ZnTe (F-43m), cleavage along the (100) plane, cut between atomic planes 1.53 Å apart, with Zn outermost on one side and Te on the other / PBEsol on rescaled r2SCAN geometries (remark: not checked against measurements; the clean faces are a reconstruction, which may need heat to form; may depend on the slab's thickness) / relaxed W<sub>sep</sub> (1×1 cell, total for the two surfaces) 2.20 J/m²
ZnS in the cubic F-43m structure with 6.25% of the Zn atoms replaced by Al (1.6×10²¹ cm⁻³), periodic array of neutral dopants, at the undoped r2SCAN lattice, no spin-orbit coupling / LAK on r2SCAN geometries (remark: the same calculation in HSE06 missed its lab check) / calculated doping-induced change in the separation of the host-like conduction and valence band edges 0.057 eV
one Zr atom on free-standing monolayer 1T-ZrS2 with one S vacancy in the upper face, at the transition state for passing through / r2SCAN+rVV10 (remark: the spin state depends on the k-mesh) / local magnetic moment on the Zr atom from Hirshfeld partitioning 0.29 μ_B / net spin moment 0.0 μ_B
amorphous GaZnO_x (Ga/Zn = 1/1), O atom (bonded to 1 Ga and 2 Zn; 3.05 Å from the defect) at interstitial H (charge -1; as H on metal; nearest metals Zn at 1.6 Å, Zn at 1.8 Å, Ga at 3.1 Å, Ga at 3.1 Å and Zn at 3.3 Å) / DFT (r2SCAN) (remark: such values missed their lab check; a learned potential made the glass; usually not the lowest form at this charge) / ¹⁷O quadrupole coupling constant (C_Q) 5.36 MHz / η (EFG) 0.27
amorphous In-Ga-Zn oxide (In:Ga:Zn = 3:2:1), Ga atom (bonded to 4 O; 2.38 Å from the defect) at interstitial H (charge -1; as H on metal; nearest metals Ga at 1.7 Å, Zn at 1.7 Å, Ga at 2.4 Å, In at 2.9 Å and In at 2.9 Å) / DFT (r2SCAN) (remark: not checked against measurements; a learned potential made the glass; usually not the lowest form at this charge; without the cell's charged background, about 0.2 eV higher per unit of positive charge; with the core hole its sign may differ) / initial-state Ga 1s core-level shift (CLS) from the mean Ga binding energy in the defect-free film -0.07 eV / ΔE<sub>B</sub>(Ga 1s, initial state) with respect to the same site in the defect-free cell -0.19 eV
amorphous In-Ga-Zn oxide (In:Ga:Zn = 5:1:6), O atom (bonded to 1 Ga and 3 Zn; 2.97 Å from the defect) at an O vacancy (charge +2; the missing O was bonded to 2 In and 1 Ga; nearest metals Ga at 1.8 Å, In at 2.4 Å, In at 2.6 Å, Zn at 3.2 Å and In at 3.5 Å) / HSE06 on r2SCAN geometries (remark: such values missed their lab check; a learned potential made the glass; the sign means little, as η is near 1) / ¹⁷O quadrupole coupling constant (C_Q) -2.77 MHz
Si<sub>2</sub>CN<sub>4</sub> (Aea2), interstitial chromium (Cr<sub>i</sub>), with the pure elements as reservoirs / hybrid DFT (HSE06) (remark: a lower state may be missing; a hybrid suits this metal reservoir poorly; not checked against measurements) / defect formation energy at mid-gap 1.83 eV / stable charge state q at midgap E<sub>F</sub> 1 e / E<sub>form</sub> at the VBM (q = +2) -3.54 eV / E<sub>form</sub> at the VBM (q = +1) -1.06 eV / E<sub>form</sub> at the VBM (q = 0) 2.27 eV / E<sub>form</sub> at the VBM (q = -1) 6.46 eV
wurtzite ZnO, defect pair of substitutional lithium on the zinc site and substitutional sodium on the zinc site (LiZn–NaZn), charge -1, spin 1/2, about C1 symmetry, nucleus: Na with 4 O at 2.15 to 2.28 Å, part of the defect, 2.28 Å from the atom with the most spin / PBEsol on HSE06 geometries (remark: the isotropic part lacks core polarization) / ²³Na isotropic hyperfine coupling constant -4.79 MHz / anisotropic ²³Na hyperfine constant b (A∥ = a + 2b) 3.02 MHz
amorphous InZnO_x (In/Zn = 1/3), In atom (with a share of the trapped electrons; neighbours O at 2.19, 2.21, 2.24 and 2.36 Å; H at 2.32 Å; nearest metal In at 2.88 Å; 2.06 Å from the defect) at an O vacancy holding one H (charge -1; as H on metal; the missing O was bonded to 2 In and 1 Zn; nearest metals Zn at 1.9 Å, In at 2.1 Å, In at 2.2 Å, Zn at 2.6 Å and Zn at 2.9 Å) / HSE06 ΔSCF on r2SCAN geometries (remark: not checked against measurements; a learned potential made the glass; it may ionize in a larger cell; metals trap two of the electrons, and in HSE06 such forms are almost never as stable as charge +1; without the cell's charged background, about 0.2 eV higher per unit of positive charge) / In 3d core-level binding energy shift relative to the In average in the defect-free film -0.32 eV
aqueous reaction Si(OH)2(OSiH3)(C(CH3)3) + H3PO4 → Si(OH)2(C(CH3)3)(OP(O)(OH)2) + SiH3(OH), undissociated molecules at 1 mol/L in pure water, no explicit solvent / PBE0-D3(BJ)/SMD//B3LYP-D4 (remark: checked against only a few measurements) / reaction free energy at 25 °C 5.6 kJ mol⁻¹
SiO<sub>2</sub>(101) (α-cristobalite, 4.9 single silanols/nm²), band of the Si-O stretch of OH bonded to Si (mixed with the motion of the slab's own bonds; the lower in wavenumber of 2 such; one mode per cell) at the reacting site after the step O-SiMe3* + HfCl4 → O-HfCl3* + SiMe3Cl (earlier: SiMe3(NMe2) binds at O-H and loses NMe2 as HNMe2), 1.6 nm² cell / rev-vdW-DF2 (remark: not checked against measurements; the product may have lower forms) / IR intensity per cell from the dynamic dipole normal to the surface 41 km/mol
a 5-atom Zn cluster on bare rutile TiO2(110), unreacted with the surface / DFT-PBEsol (remark: the same calculation in r2SCAN+rVV10 missed its lab check; depends on the slab's thickness; the flat form isn't level) / E(heaped or upright) − E(flat-lying) -0.06 eV
NbP (I4<sub>1</sub>md), freestanding 1.09-nm-thick (112)-oriented thin film, 10 atomic layers, unlike faces with the top one Nb-terminated, with 3.4 Cl atoms/nm² adsorbed in an ordered layer on the top face / PBEsol on rescaled r2SCAN geometries (remark: functionals differ widely on its moments) / highest atom-resolved magnetic moment 0.00 μ_B
tungsten on the indium site near the interface of a-HfO<sub>2</sub> on a-In<sub>3</sub>GaZn<sub>2</sub>O<sub>8</sub>, 0.7 Å into the amorphous In3GaZn2O8 from interface 2, at a site bonded to 6 O / hybrid DFT (HSE06) (remark: one site in one model; this method missed its lab check) / isotropic HFCC (183W) of the atom with the largest spin population, charge state +2 -46.2 MHz
Pca2₁ HfO<sub>2</sub> with 6.25% Mg on cation sites, compensated by vacancies on 3.12% of O sites, (111) film at +2% biaxial strain, one quasi-random Hf30Mg2O62 cell, uniform polarization reversal with the polar and spacer layers swapping roles / DFT-PBEsol (remark: the same calculation in r2SCAN+rVV10 missed its lab check; another path to the same state is lower; real films switch at far lower fields) / intrinsic coercive field from the maximum slope of the switching path, forward 15.9 MV/cm / ideal coercive field from the steepest point of the switching energy profile, backward 10.7 MV/cm
amorphous InZnO_x (In/Zn = 2/1), O atom (neighbours In at 2.01 Å (which has 4 O), In at 2.07 Å (6 O), In at 2.14 Å (5 O)), defect-free, quenched sample 2, 1 eV broadening, energy scale calibrated to ZnO's measured peak / r2SCAN with half a core hole (remark: not checked against measurements; a learned potential made the glass) / O K-edge XANES peak height (absolute cross section, peak 1 of 4) 0.90 Mb / maximum cross-section σ<sub>max</sub> of O K-edge absorption peak 2 of 4 0.82 Mb / oxygen K-edge X-ray absorption cross section at peak 3 of 4 0.72 Mb / O K-edge absorption cross section at the 4th of 4 peaks 0.48 Mb
4H-SiC (P6<sub>3</sub>mc), substitutional iron on the silicon site (FeSi), on the hexagonal site of Si, net spin 5 μB at charge -1 and 4 μB at charge -2 / r2SCAN + one-dimensional multiphonon theory with HSE06 coupling (remark: one charge would lose its carrier to a band; such values missed their lab check badly, and real capture can be far faster) / direct non-radiative multiphonon capture cross-section for electrons at room temperature, defect initially in charge state -1 8e-20 cm²
gas-phase dissociative ionization e⁻ + MgCp(NHtBu) → MgCp⁺ + NHtBu + 2 e⁻ / PBE0-D3(BJ)//ωB97X-D3(BJ) (remark: not checked against measurements) / thermodynamic threshold (T = 0 K) 9.73 eV
H abstraction from cod, Cu(hfac)(cod)* → Cu(cyclo[CH<sub>2</sub>CH<sub>2</sub>CHCHCH<sub>2</sub>CHCHCH])(hfac)* + H*, on CH<sub>3</sub>CH(CH<sub>2</sub>)CH<sub>3</sub>-covered (1.6 nm⁻²) θ-CuAl<sub>2</sub>(001) terminated by Al, 1.83 nm² cell, cod: 1,5-cyclooctadiene, hfac: hexafluoroacetylacetonate / harmonic transition-state theory on optB88-vdW//rev-vdW-DF2 (remark: the same calculation in rev-vdW-DF2 missed its lab check on clean surfaces' barriers; the surface itself rearranges; an adsorbed state may be short-lived; it may split as it lands; the layer has a lower arrangement that the search missed; may be too fast, as any rise to the separated fragments isn't counted) / log10(k<sub>f</sub>/s⁻¹) at 200 °C -0.4 / log10(k<sub>f</sub>/s⁻¹) at 300 °C 2.0 / log10(k<sub>f</sub>/s⁻¹) at 400 °C 3.7
inward diffusion of H at the Pd(111) surface, the most weakly bound atom of an adsorbed layer of 10.1 H atoms/nm² (6 per cell), with the others left on the surface, from its most stable site up to 2.15 Å deep to that 2.15 to 4.3 Å deep, no tunneling / RPBE + harmonic transition-state theory on rescaled rev-vdW-DF2 geometries and vibrations (remark: not checked against measurements) / common logarithm of the first-order rate constant (s⁻¹) at 200 °C 10.0 / common logarithm of the first-order rate constant (s⁻¹) at 300 °C 10.5 / common logarithm of the first-order rate constant (s⁻¹) at 400 °C 10.8
the reaction SiH3CH3* → CH3* + SiH3* on Si-terminated IrSi(011) (axes b < a < c) precovered with 4.4 PF3 per nm², 1.57 nm² cell / rev-vdW-DF2 (remark: this method missed its lab check on clean surfaces' barriers) / transition-state energy relative to the adsorbed reactant 1.81 eV / E<sub>TS</sub> relative to the gas-phase reactant 1.55 eV / transition-state destabilization relative to the clean surface, both energies referenced to the gas (positive = less stable) 0.43 eV
As dangling bond, one As, one Ga and one In backbond, near the Al<sub>2</sub>O<sub>3</sub>/In<sub>0.5</sub>Ga<sub>0.5</sub>As(001) interface with As-terminated In<sub>0.5</sub>Ga<sub>0.5</sub>As, 1.4 Å into the In0.5Ga0.5As from interface 2, the lower As-terminated (001) face of In0.5Ga0.5As against Al2O3, total charge 0, reaction: among the atoms of As• + H2S, a step that forms As-S / hybrid DFT (HSE06) (remark: one path at one site in one model; a more direct path may be much lower; the start was held apart, and is no minimum; a doubtful saddle; no saddle lies above both ends; not checked against measurements) / forward energy barrier 0.00 eV
C (Fd-3m), Mn on C's site, charge -1, atom: C with 3 C at 1.51 Å and 1 Mn at 1.74 Å, 1.7 Å from the defect / HSE06 ΔSCF on r2SCAN geometries (remark: such values missed their lab check; one k-point can split like atoms by about 0.3 eV) / change in carbon 1s binding energy from its perfect-crystal value -3.02 eV
polar orthorhombic (Pca21) ZrO2 with Mg on 6.25% of the cation sites and Nb on 12.5% of the cation sites, stress-free, one quasi-random Zr26Nb4Mg2O64 cell / r2SCAN+rVV10 / effective number of nearest neighbors of O 3.3 / mean bond distance of O to its bonded neighbours 2.123 angstrom
aqueous conversion of [TiO(C2H3O2)2(OH)2]²⁻ (distorted octahedral, singlet, ligand bound by 3 carboxyl O) to [TiO(C2H3O2)2(OH)2(H2O)]²⁻ (octahedral, singlet, ligand bound by 2 carboxyl O), balanced by liquid water; ligand, in any protonation state: acetate / PBE0-D3(BJ)/SMD//B3LYP-D4 with no outer waters (remark: not checked against measurements) / change in standard Gibbs free energy at 25 °C 2.0 kJ mol⁻¹
Si3Ge (P-4m2) with Zn on 2.08% of the Si sites (7.5×10²⁰ cm⁻³), ordered alloy, periodic array of neutral dopants, site beside 2 Si and 2 Ge, at the undoped r2SCAN lattice, site symmetry mm2, no spin-orbit coupling / TASK on r2SCAN geometries (remark: not checked against measurements; another form is close in energy, and other methods may prefer it; one dopant per cell can't show mixed charge states) / free holes per dopant 2
the reaction H2O* → OH* + H* on Si-terminated PtSi(011) (axes b < a < c) precovered with 15.8 Si per nm², 1.58 nm² cell / harmonic transition-state theory on rev-vdW-DF2 (remark: this method missed its lab check on clean surfaces' barriers; the surface itself rearranges; the layer rearranges into a lower form than its reference; an adsorbed state may be short-lived; the search may have missed a lower arrangement of the layer) / log10 of the backward rate constant in site⁻¹ s⁻¹ at 300 °C and unit coverages -3.0
θ-Al<sub>2</sub>O<sub>3</sub> (C2/m), substitutional hafnium on the aluminum site (HfAl), on the Al site with 6 O neighbours at a mean 1.93 Å, net spin 0 μB at charge +1 and 1 μB at charge 0 / DFT (r2SCAN) (remark: this method missed its lab check) / (0/+1) charge transition level above the VBM 4.76 eV / (0/+1) charge transition level below the CBM 0.80 eV
reaction SiH<sub>2</sub>Cl<sub>2</sub>* → SiH<sub>2</sub>Cl* + Cl* on Ru/Si-terminated CsCl-type RuSi(110) with 6.2 CO per nm² preadsorbed, 0.97 nm² cell / rev-vdW-DF2 (remark: not checked against measurements; the surface itself rearranges) / reaction energy relative to isolated adsorbed species, without coadsorbate interactions 0.07 eV
gas-phase conversion of Ni(CH<sub>3</sub>O)Cl to Ni(CH<sub>3</sub>O)<sub>2</sub> via protonolysis by CH<sub>3</sub>OH with release of HCl / collision-limit rate theory on CCSD(T)//ωB97X-D3(BJ) (remark: the same calculation in ωB97M-V missed its lab check on rates; no saddle was found, and the real rate may be far lower; a large T1 diagnostic) / upper-bound log₁₀[k<sub>∞</sub>(100 °C)/(cm³ molec⁻¹ s⁻¹)] -20.1 / upper-bound log₁₀[k<sub>∞</sub>(200 °C)/(cm³ molec⁻¹ s⁻¹)] -18.1 / upper-bound log₁₀[k<sub>∞</sub>(300 °C)/(cm³ molec⁻¹ s⁻¹)] -16.8 / upper-bound log₁₀[k<sub>∞</sub>(400 °C)/(cm³ molec⁻¹ s⁻¹)] -15.9
adsorbed CH<sub>2</sub>CCH<sub>2</sub> on Al-terminated NiAl(100) / RPBE//rev-vdW-DF2 (remark: the same calculation in rev-vdW-DF2 missed its lab check on binding energies) / adsorption Gibbs free energy ΔG<sub>ads</sub>(T, p) at T = 200 °C and p = 10 Pa, harmonic approximation -0.70 eV / adsorption Gibbs free energy ΔG<sub>ads</sub>(T, p) at T = 300 °C and p = 10 Pa, harmonic approximation -0.43 eV / adsorption Gibbs free energy ΔG<sub>ads</sub>(T, p) at T = 400 °C and p = 10 Pa, harmonic approximation -0.17 eV
CoSi<sub>2</sub> (Fm-3m), beryllium impurity atoms dissolved, rich limits set by the pure elements or spontaneous vacancies, ignoring other compounds / DFT (r2SCAN) (remark: this method missed its lab check; this route is in doubt) / equilibrium activation energy Q for diffusion via Si vacancies in the Co-rich limit, measured from its lowest-energy site 3.38 eV / Q (V_Si mechanism, equilibrium, Si-rich, from the most stable site) 5.15 eV